First-principles data

* C$_6$Hf$_3$NbTa$_2$ (space group P$\bar{1}$, #2), neutral interstitial O atom, relative to the pure elements, supercell of 24 atoms: DFT-HSE06 (remark: doubtful: it includes the strain energy of another functional's geometry) E$_{form}$ 2.05 eV
* tantalum diarsenide (TaAs$_2$) (space group C2/m, #12), Ga incorporated on the As sublattice (8-fold site), 1/32 substitution: optB88-vdW calculated energy separation between the highest filled and lowest empty states 0.000 eV
* FeGeRuTi (space group F$\bar{4}$3m, #216): DFT-PBEsol E$_f$ -0.61 eV per atom
* delafossite O$_2$PdRh, (10$\bar{1}$0)-oriented surface, slab thickness = 3.5 Å: DFT-PBEsol mean density of states in a window of roughly ±0.2 eV centred on E$_F$ 0.970 states/eV per atom
* BaCaMnTe$_3$ (space group Cmcm, #63): DFT-PBEsol (remark: not the ground state) highest spin moment of any atom 4.199 Bohr magnetons
* rock-salt GaN (space group Fm-3m), Pt substituting for Ga, 1 in 27: DFT-HSE06 (remark: doubtful: it includes the strain energy of another functional's geometry) substitution energy E$_{sub}$ 3.44 eV
* CuZn8 (space group I4/mmm), Ga substituting for Zn (next to 2 Cu and 10 Zn), 1 in 24: SevenNet-l3i5 (machine-learned potential) substitution energy E$_{sub}$ 0.14 eV
* Br$_6$InTl$_2$Y (space group R3, #146), Pb incorporated on the Tl sublattice (site 2 of 2), 1/6 substitution: DFT-HSE06 (remark: doubtful: it includes the strain energy of another functional's geometry) substitution energy E$_{sub}$ 1.96 eV
* Ge2SSe, sheet: EV93 electron affinity 2.64 eV
* rubidium hafnium chloride (Rb$_2$HfCl$_6$), (10$\bar{1}$1) thin film, ~12 Å slab cut parallel to {111} of the cubic parent structure, with Tl occupying the outermost Rb sites: DFT-HSE06 calculated minimum direct band gap 5.364 eV
* MgHf2C (space group R3m): DFT-r2SCAN a-axis lattice constant 3.278 Å, c lattice constant 23.51 Å
* L21 AlNi$_2$Sc, Co incorporated on the Ni sublattice, 1/16 substitution: DFT-HSE06 substitution energy E$_{sub}$ 0.85 eV
* PtSi$_2$Ti$_2$ (space group P4/mbm, #127), (1 0 0)-oriented surface, slab thickness = 15.4 Å: DFT-PBEsol mean density of states in a window of roughly ±0.2 eV centred on E$_F$ 0.717 states/eV per atom
* A15 Mo3Ge (space group Pm-3n), In substituting for Mo, 1 in 24: DFT-PBEsol substitution energy E$_{sub}$ 2.80 eV
* Cs$_2$HKO$_8$Se$_2$ (space group C2/m, #12): DFT-HSE06 average distance d$_{avg}$ from Cs to the 9 nearest atoms 3.245 Å, average distance d$_{avg}$ from K to the 9 nearest atoms 3.042 Å
* Ca2RuZn6 (space group P-3m1): PET-OMAD-S (machine-learned potential) volume 17.5 A^3/atom
* IrPt (space group I4$_1$/amd, #141), (0 0 1)-oriented surface, slab thickness = 3.9 Å: DFT-r2SCAN average nearest-neighbor distance ⟨d$_{NN}$⟩ 2.604 Å, height difference between the highest and lowest nuclei in the film 1.944 Å, minimum atomic pair distance r$_{min}$ 2.557 Å
* CoLaZn (space group P$\bar{6}$2m, #189), (10$\bar{1}$0)-oriented surface, slab thickness = 6.1 Å: DFT-PBEsol γ$_{surf}$ 1.26 J/m^2
* Ga$_2$HfPd (space group Pnma, #62): DFT-PBEsol volume 16.1 A^3/atom
* AuGaTe$_3$ (space group P$\bar{1}$, #2): PET-OMat-S+D3(BJ) (machine-learned potential) shear modulus (VRH average) 13.96 GPa, aggregate Young's modulus Y (VRH) 36.36 GPa, Poisson's ratio (Hill) 0.302, longitudinal sound velocity v$_l$ (polycrystalline) 2.541 km/s, isotropic aggregate V$_S$ 1.354 km/s, θ$_D$^el 147.7 K
* BaCoAuP (space group P4/nmm), (100) surface, 7.6 Å film: DFT-r2SCAN mean density of states in a window of roughly ±0.2 eV centred on E$_F$ 0.445 states/eV per atom, highest spin moment of any atom 0.001 Bohr magnetons
* In$_2$Lu$_3$N$_{10}$Sc$_4$Y (space group C2, #5): DFT-HSE06 calculated E$_{gap}$ 1.86 eV
* Zr6Ti12O (space group R-3m): MACE-MPA-0 (machine-learned potential) volume 18.5 A^3/atom
* Co5Cu2 (space group R-3m): DFT-PBEsol (remark: without LO-TO splitting) top zone-centre optical mode 309 cm⁻¹